orthorhombic Ga2Se3 in Imm2, no. 44 / r2SCAN+rVV10 and r2SCAN / largest thickness-shear coupling k²: 2.0 % / highest transverse thin-film piezoelectric coefficient e31,f: 0.17 C/m² / highest figure of merit for piezoelectric energy harvesting: 0.3 GPa
Al6C3N2 in R-3m, no. 166, electrons / r2SCAN+SOC (remark: The undoped crystal's own electrons and holes change the coefficient by 10 μV/K or more up to 10²⁰ per cm³ at 300 K, up to 10²⁰ at 600 K and up to 10²⁰ at 900 K, and the second set's often at heavier doping and lower temperature too. Those values hang on the gap, and on giving electrons and holes the same relaxation time. r2SCAN can close a real gap. HSE06 gives these bands a gap of 0.40 eV) / largest ratio of power factor to scattering time at 300 K: 10 ×10¹⁰ W/(m K² s) / largest ratio of power factor to scattering time at 600 K: 18 ×10¹⁰ W/(m K² s) / largest ratio of power factor to scattering time at 900 K: 25 ×10¹⁰ W/(m K² s)